{"compound": "HfZrO₄", "space_group": "Pc", "system": "O-site vacancy complexed with a Mg-on-Hf substitution, O position, neighbour shell 2 Hf + 1 Zr averaging 2.11 Å, spin moment 0 μB at q = 0, 1 μB at q = -1", "method": "DD-r2SCAN", "remark": "such values missed their lab check", "relaxation energy in charge state 0, from the equilibrium geometry of charge state -1 [eV]": 1.19, "S (q = 0, from the q = -1 geometry)": 34, "effective harmonic phonon energy of the q = 0 potential energy curve in the 0/-1 configuration coordinate diagram [meV]": 30, "relaxation energy in charge state -1, from the equilibrium geometry of charge state 0 [eV]": 1.11, "S (q = -1, from the q = 0 geometry)": 32, "effective harmonic phonon energy of the q = -1 potential energy curve in the 0/-1 configuration coordinate diagram [meV]": 30}
{"compound": "alpha-Al2O3", "space_group": "R-3c", "system": "As on Al's site, net spin 1 μB at charge -1 and 0 μB at charge -2", "method": "DFT (r2SCAN)", "remark": "such values missed their lab check", "relaxation energy in charge state -1, from the equilibrium geometry of charge state -2 [eV]": 1.66, "S (q = -1, from the q = -2 geometry)": 36, "effective harmonic phonon energy of the q = -1 potential energy curve in the -1/-2 configuration coordinate diagram [meV]": 39, "relaxation energy in charge state -2, from the equilibrium geometry of charge state -1 [eV]": 1.50, "S (q = -2, from the q = -1 geometry)": 33, "effective harmonic phonon energy of the q = -2 potential energy curve in the -1/-2 configuration coordinate diagram [meV]": 37}